Calculated properties

| Formula | Space group | Theory | HSE06 band gap [eV] |
|---|---|---|---|
| CuMnO(SO4) | C2/c | hybrid DFT (HSE06) | 1.12 |
| BaNi2O2 | I41/amd | hybrid DFT (HSE06) | 1.95 |